Simulation summary

trigonal Hf₃B₂N in P-3m1, -1.2% uniaxial strain along [0001]
functional: HSE06
near-Fermi-level density of states (DOS, window half-width ≈ 0.2 eV): 0.215 states/eV per atom
strain energy: 1.836 meV atom⁻¹
uniaxial stress (tension positive): -3.422 GPa

tetragonal YAu₂Al₂ in I4/mmm
functional: PBEsol+SOC
near-Fermi-level density of states (DOS, window half-width ≈ 0.2 eV): 0.541 states/eV per atom

monoclinic nickel digermanide in C2/m
functional: r2SCAN+rVV10
near-Fermi-level density of states (DOS, window half-width ≈ 0.2 eV): 0.314 states/eV per atom

NbCuCo in P63/mmc
functional: HSE12
near-Fermi-level density of states (DOS, window half-width ≈ 0.2 eV): 0.514 states/eV per atom

tetragonal Mo₂Co in I4/mcm, -0.75% uniaxial strain along [110]
functional: PBEsol
near-Fermi-level density of states (DOS, window half-width ≈ 0.2 eV): 1.059 states/eV per atom
strain energy: 0.648 meV atom⁻¹
uniaxial stress (tension positive): -2.123 GPa

NiAgCu6 in P2/m
functional: PBEsol
near-Fermi-level density of states (DOS, window half-width ≈ 0.2 eV): 0.370 states/eV per atom

monoclinic RhAu₅ in C2/m
functional: LAK
near-Fermi-level density of states (DOS, window half-width ≈ 0.2 eV): 0.601 states/eV per atom

tetragonal YMnTiSn₂ in I-4m2
functional: mBEEF
remark: doubtful
near-Fermi-level density of states (DOS, window half-width ≈ 0.2 eV): 0.562 states/eV per atom
spin polarisation near the Fermi level: -13.81 %
maximum atom-resolved spin moment: 3.505 Bohr magnetons

inverse perovskite La₃InO
functional: r2SCAN
near-Fermi-level density of states (DOS, window half-width ≈ 0.2 eV): 0.581 states/eV per atom
Voigt–Reuss–Hill shear modulus: 40.19 GPa
isotropic Young's modulus in the Voigt–Reuss–Hill (VRH) scheme: 101.3 GPa
single-crystal elastic constant C11: 128.1 GPa
single-crystal elastic constant C12: 41.55 GPa
single-crystal elastic constant C44: 38.26 GPa

LaOs2Ga2C in P4/mmm
functional: BLYP
near-Fermi-level density of states (DOS, window half-width ≈ 0.2 eV): 0.520 states/eV per atom

rock-salt cadmium telluride in Fm-3m, -0.75% biaxial strain in the (110) plane
functional: PBEsol
near-Fermi-level density of states (DOS, window half-width ≈ 0.2 eV): 0.463 states/eV per atom
⟨vF⟩: 5.921 10⁵ m/s
strain energy: 0.954 meV atom⁻¹
average in-plane stress (tensile positive): -0.645 GPa

tetragonal Pt₄Rh in I4/m
functional: optPBE-vdW
near-Fermi-level density of states (DOS, window half-width ≈ 0.2 eV): 1.995 states/eV per atom

tetragonal W₄Fe in I4/m
functional: BLYP
near-Fermi-level density of states (DOS, window half-width ≈ 0.2 eV): 0.696 states/eV per atom
spin polarisation near the Fermi level: 22.24 %
maximum atom-resolved spin moment: 2.046 Bohr magnetons

hexagonal Cd₄Pd₂GaAl in P-6m2
functional: LDA
near-Fermi-level density of states (DOS, window half-width ≈ 0.2 eV): 0.223 states/eV per atom

δ2-molybdenum mononitride, +1.8% shear strain between [11-20] and [1-100]
functional: PBEsol
near-Fermi-level density of states (DOS, window half-width ≈ 0.2 eV): 0.462 states/eV per atom
⟨vF⟩: 6.992 10⁵ m/s
strain energy: 1.917 meV atom⁻¹
τ: 3.520 GPa

tetragonal BaPt₂Sb₂ in I4/mmm
functional: r2SCAN
near-Fermi-level density of states (DOS, window half-width ≈ 0.2 eV): 0.425 states/eV per atom